Simulation summary

Task: estimate the optB88-vdW result for CaO6Br2 (C2/c, #15).
Answer: calculated E_gap 3.97 eV

Task: estimate the HSE06 result for CrHfF6 (I4/mmm) (spins alternating (001) planes).
Answer: calculated E_gap 3.80 eV

Q: What does r2SCAN give for Al5Ni2Hf (I4/mmm, #139) (-1.5% biaxial strain in the (001) plane)?
A: The calculated E_gap is 0.00 eV.

Q: What does PBEsol give for Mn4WHf (F-43m, #216)?
A: The calculated E_gap is 0.00 eV.

Q: What does HSEsol give for Ni5Ba6O15 (R32, #155)?
A: The calculated E_gap is 2.29 eV.

Task: estimate the HSE06 result for CsB3S5 (P1, #1) (-3% uniaxial strain along [100]).
Answer: calculated E_gap 3.49 eV

Q: What does LDA give for C10H4Br2N4S4 (P21/c, #14) (at 1 GPa)?
A: The calculated E_gap is 1.22 eV.

Task: estimate the SOGGA result for Zn2RbBr5 (C2, #5).
Answer: calculated E_gap 3.41 eV

Task: estimate the evGW0@r2SCAN result for Ge4SeTe3 (Pmc21, #26) (+3% biaxial strain in the (001) plane, other dimensions held).
Answer: calculated E_gap 0.63 eV

Q: What does PBEsol give for CuCo2NbTi (P42/mnm, #136)?
A: The calculated E_gap is 0.00 eV.

Task: estimate the HSE06 result for CrS (P63/mmc, #194) (+2.4% biaxial strain in the (0001) plane).
Answer: calculated E_gap 0.00 eV

Task: estimate the WC result for GaInNb4C2 (P-6m2, #187).
Answer: calculated E_gap 0.00 eV

Q: What does WC give for InGa2PAs2 (P3m1, #156) (+3% biaxial strain in the (0001) plane) (remark: doubtful: the gap is so narrow that the bands may be crossed or inverted)?
A: The calculated E_gap is 0.06 eV.

Task: estimate the vdW-DF-cx result for AlAg2Ti3 (P4/mmm, #123).
Answer: calculated E_gap 0.00 eV

Q: What does HSE06 give for Hg2Mg3STe4 (R3m, #160) (+3% uniaxial strain along [1-100])?
A: The calculated E_gap is 1.03 eV.

Q: What does HSE06 give for AlGa5N3As3 (P3m1, #156) (+1.2% biaxial strain in the (0001) plane)?
A: The calculated E_gap is 0.00 eV.

Task: estimate the QSGW result for cinnabar (HgS) (+3% shear strain between [1-100] and [11-20]).
Answer: calculated E_gap 3.04 eV
In the lab, unstrained HgS (cinnabar (alpha), P3121) shows a band gap of 2.1 eV (direct).

Task: estimate the HSE06 result for InZnY (Imm2, #44).
Answer: calculated E_gap 0.00 eV

Task: estimate the M06-2X result for C7H5N3S6 (P-1, #2).
Answer: calculated E_gap 3.71 eV

Q: What does HSE06+D3 give for Ga2SeS (R3m, #160) (R3m order with 33% unlike pairs)?
A: The calculated E_gap is 2.16 eV.

Task: estimate the HLE17 result for Rh4CoSi2 (R-3m) (spins parallel).
Answer: calculated E_gap 0.00 eV

Task: estimate the HSE06 result for trigonal Se (P3221).
Answer: calculated E_gap 1.03 eV
When Se (P3221) is measured, the band gap is 1.8 eV (0 K).

Task: estimate the PBE0 result for Zn2Pb4Se5Te (P3m1, #156).
Answer: calculated E_gap 1.71 eV

Task: estimate the evGW@r2SCAN result for PdNiSr2S4 (C2/m, #12) (on the lattice of Sr2NiPdSe4).
Answer: calculated E_gap 1.35 eV